1. BiHgO2Cl in P2_1/m: r²SCAN+rVV10 net magnetic moment μ 0.00 Bohr magnetons per atom
2. (H3O)PbFe5(HSO4)6(SO4)6 in P1: r²SCAN+U (remark: the magnetic order is undecided) net magnetic moment μ 0.07 Bohr magnetons per atom
3. Ru5Si4 in Pnma: r2SCAN net magnetic moment μ 0.00 Bohr magnetons per atom
4. HoErLuYO6 in Ibca: r2SCAN (remark: 4f moments left out) net magnetic moment μ 0.00 Bohr magnetons per atom
5. Co2Pt3 in R-3m: r2SCAN net magnetic moment μ 0.00 Bohr magnetons per atom
6. ordered Mg2.5Hg0.5PdPt2 in P4/mmm: r2SCAN net magnetic moment μ 0.00 Bohr magnetons per atom
7. V2O5 in Pnma: HSE06 net magnetic moment μ 0.00 Bohr magnetons per atom
8. LiRhPd3Zn3 in R-3m: r2SCAN net magnetic moment μ 0.00 Bohr magnetons per atom
9. MgNiAl6V8O32 in P1: r²SCAN+rVV10 net magnetic moment μ 0.00 Bohr magnetons per atom
10. Ga2Te2Se in Cc: r²SCAN+rVV10 net magnetic moment μ 0.00 Bohr magnetons per atom
11. Lu2MoO6 in C2/c: r2SCAN net magnetic moment μ 0.00 Bohr magnetons per atom
12. BaCN2 (barium cyanamide) in Pa-3: r²SCAN+rVV10 net magnetic moment μ 0.00 Bohr magnetons per atom
13. NaLi2Mg6Ga3Te12 in P1: r²SCAN+rVV10 net magnetic moment μ 0.00 Bohr magnetons per atom
14. MgZn8As2Se4S2 in Imm2: r²SCAN+rVV10 net magnetic moment μ 0.00 Bohr magnetons per atom
15. Ti8C2N3 in C2/m: r2SCAN net magnetic moment μ 0.00 Bohr magnetons per atom
16. La3AlBr3 in Pm-3m: r²SCAN+rVV10 net magnetic moment μ 0.00 Bohr magnetons per atom
17. Mg3Pt in P6_3/mmc: r2SCAN net magnetic moment μ 0.00 Bohr magnetons per atom
18. LiMgVO4 in R-3: r²SCAN+U net magnetic moment μ 0.00 Bohr magnetons per atom
19. Sc6(CN2)3N4 in C2/m: r2SCAN net magnetic moment μ 0.00 Bohr magnetons per atom
20. CuAl2Sn2As5 in C2: r²SCANh net magnetic moment μ 0.00 Bohr magnetons per atom
21. Cu3AuSn in P213: r2SCAN net magnetic moment μ 0.00 Bohr magnetons per atom
22. MnGa3O6 in P-1: HSE06 net magnetic moment μ 0.00 Bohr magnetons per atom
23. Sr2CoMnSi2O10 in P21/c: r2SCAN net magnetic moment μ 0.00 Bohr magnetons per atom
24. ordered RuSe0.25S1.75 in R-3: r2SCAN net magnetic moment μ 0.00 Bohr magnetons per atom
25. Ga2Al4O9 in P-3c1: r2SCAN net magnetic moment μ 0.00 Bohr magnetons per atom
26. Mn2B (dimanganese boride) in P4/nmm: r2SCAN net magnetic moment μ 0.00 Bohr magnetons per atom
27. FeGa3 (iron trigallide) in P4_2/mnm: r2SCAN net magnetic moment μ 0.00 Bohr magnetons per atom
28. Ac3SnC in Pm-3m: r²SCAN+rVV10 net magnetic moment μ 0.00 Bohr magnetons per atom
29. Hf2Zr2NbC4N in P6_3/mmc: r2SCAN net magnetic moment μ 0.00 Bohr magnetons per atom
30. Ba2CuS3 in Immm: r²SCAN+rVV10 net magnetic moment μ 0.00 Bohr magnetons per atom
31. Pt2InP in P-4m2: r²SCAN+rVV10 net magnetic moment μ 0.00 Bohr magnetons per atom
32. La3BiO4Se3 in Amm2: r2SCAN net magnetic moment μ 0.00 Bohr magnetons per atom